Calculated properties

BeMgS4Si in I-4, no. 82 | r2SCAN | E_f -1.1 eV/atom
BiF3H8N2PbTe2 in R3m, no. 160 | optB86b-vdW | E_f -0.9 eV/atom